Crystal  System  Method  Remark  Lower limit of log10 of the uptake rate on TiN(100) over that on SiO₂ at 150 °C  Upper end of the estimated range of log10 of the TiN(100)-to-SiO₂ uptake rate ratio at 150 °C
bare TiN(100) against amorphous SiO₂ terminated by 4.1 OH per nm²  initial uptake of (2,4-dimethylpentadienyl)(ethylcyclopentadienyl)ruthenium after the inhibitor pyridine (100 Pa; a full layer wherever it stays), 10 Pa precursor partial pressure  transition-state theory on optB88-vdW//r²SCAN+rVV10 (no better than guessing on published processes)  r2SCAN+rVV10 missed its lab check on sticking probabilities; first steps on ideal surfaces, not a film's selectivity; one patch of a glass that a learned potential made; the limits are for a further step that takes 1 s or no time; the slab has a lower form; this approach missed its lab check on selectivity; uptake on SiO2 is rough; uptake on TiN(100) may be too low  -84.2  -79.9